| Formula | Symmetry | Case | Functional | Remark | Result |
|---|---|---|---|---|---|
| Y2ZrAl6 | P6/mmm | - | GGA-PBEsol | - | bulk modulus 91 GPa |
| monoclinic Rb₃La₃S₃Te₂Se | Cm | - | HSE | doubtful | electron effective mass 0.59 m_e |
| Sn4SSeTe2 | R-3m | on the lattice of Pb4SSeTe2 | GGA-PBEsol | without LO-TO splitting | highest zone-center phonon 171 cm-1 |
| orthorhombic WMoRu₂ | Pmmm | - | optB88-vdW | - | lowest optical phonon at the zone centre (negative if imaginary) 84.07 cm⁻¹ |